Computed values

Calculations on neutral He at an interstitial site (He_i) in intermetallic HfAuAl (space group P31m, no. 157) (27-atom cell, from the pure elements) with r2SCAN+SOC (remark: doubtful: it includes the strain energy of another functional's geometry) yield a defect formation enthalpy ΔH_f of 2.74 eV.
With MACE-MPA-0 (machine-learned potential), we obtain for a neutral Ca vacancy (V_Ca) in calcium indium nitride Ca3InN3 (space group P63/m, no. 176) (28-atom cell, from the pure elements) a defect formation enthalpy ΔH_f of 3.47 eV.
With r2SCAN+SOC, we obtain for a neutral Ta-on-Nb antisite defect (Ta_Nb) (next to 3 Nb and 5 Ta) in intermetallic Ta3Nb8 (space group C2/m, no. 12) (33-atom cell, Ta-rich) (remark: doubtful: it includes the strain energy of another functional's geometry) a defect formation enthalpy ΔH_f of 0.00 eV.
With DFT-LDA, we obtain for a neutral Cd-on-Mg antisite defect (Cd_Mg) in magnesium cadmium oxide MgCdO2 (space group Pmmn, no. 59) (32-atom cell, from the pure elements) (remark: doubtful: it includes the strain energy of another functional's geometry) a defect formation enthalpy ΔH_f of 3.42 eV.
Calculations on a neutral Sr vacancy (V_Sr) in tetragonal perovskite SrNbO3 (space group I4/mcm, no. 140) (40-atom cell, from the pure elements) with LAK (remark: doubtful: it includes the strain energy of another functional's geometry) yield a defect formation enthalpy ΔH_f of 1.60 eV.
Calculations on a neutral H interstitial in Hf5TaC2 (space group P3m1) (32-atom cell, from the pure elements) with HSE06 hybrid DFT (remark: doubtful: it includes the strain energy of another functional's geometry) yield a defect formation enthalpy ΔH_f of -0.85 eV.
Calculations on a neutral vanadium-on-Si antisite defect (10-fold site) in vanadium tungsten silicide V2WSi6 (space group C222, no. 21) (36-atom cell, from the pure elements) with DFT (PBEsol) yield a defect formation enthalpy ΔH_f of 1.40 eV.
Calculations on a neutral S-on-Ti antisite defect (S_Ti) in titanium sulfide TiS2 (space group I4/m, no. 87) (36-atom cell, Ti-rich) with DFT (PBEsol) yield a defect formation enthalpy ΔH_f of 7.16 eV.
With DFT (PBEsol), we obtain for a neutral Se interstitial in La5Pb3Se (space group P63/mcm) (36-atom cell, from the pure elements) a defect formation enthalpy ΔH_f of -1.39 eV.
With DFT (PBEsol), we obtain for neutral N at an interstitial site (N_i) in La2Pt4GeSi3 (space group P-4m2, no. 115) (30-atom cell, from the pure elements) a defect formation enthalpy ΔH_f of 0.50 eV.
Calculations on a neutral Ba vacancy (V_Ba) (11-fold site) in Ba2YB2O6Cl (space group P21/m, no. 11) (48-atom cell, from the pure elements) with r2SCAN+rVV10 (remark: doubtful: it includes the strain energy of another functional's geometry) yield a defect formation enthalpy ΔH_f of 9.54 eV.
Calculations on the neutral Br self-interstitial (Br_i) in Cs2NbBr2I4 (space group I4/mmm, no. 139) (36-atom cell, from the pure elements) with HSE06 hybrid DFT (remark: doubtful: it includes the strain energy of another functional's geometry) yield a defect formation enthalpy ΔH_f of 0.18 eV.